Calculated properties

Formula, Symmetry, Method, Remark, Result
YGeS, P4/nmm, MACE-MPA-0 (machine-learned potential), -, elastic stiffness coefficient c44 39.58 GPa; Poisson's ratio (Hill) 0.234; longitudinal sound velocity v_l (polycrystalline) 4.968 km s⁻¹; isotropic aggregate V_S 2.928 km s⁻¹; θ_D^el 350.4 K
Zr2TiZn, P4/mmm, PET-MAD-S 1.6 (machine-learned potential), doubtful: it relaxed to a cell whose proportions differ from the given one's by over 8%; without LO-TO splitting, highest phonon wavenumber at q = 0 (without LO–TO splitting) 198 cm-1
lithium peroxide (LiO), P-62m, PET-OMAD-S (machine-learned potential), -, "lattice thermal conductivity at room temperature, averaged over x, y and z 6.308 W/mK; lattice thermal conductivity perpendicular to the c axis at room temperature 5.127 W/mK; c-axis lattice thermal conductivity at room temperature 8.670 W/mK; directionally averaged lattice thermal conductivity at room temperature without isotope scattering 6.330 W/mK"
Mg3BeAs2O, P4/mmm, MACE-MPA-0 (machine-learned potential), -, elastic stiffness coefficient c11 65.94 GPa; elastic stiffness coefficient c12 29.59 GPa; elastic stiffness coefficient c13 28.86 GPa; elastic stiffness coefficient c33 166.2 GPa; elastic stiffness coefficient c44 -10.90 GPa